Simulation summary

1. (benzene)(1,3-cyclohexadiene)ruthenium adsorbed on bare Ru(0001), coverage 0.99 per nm², intact: rev-vdW-DF2 (remark: partly dissociated, with a bond stretched by over 18%; at best metastable, as a reacted form is lower in r2SCAN+rVV10) shortest interfacial Ru–Ru bond (adsorbate–surface) 2.62 Å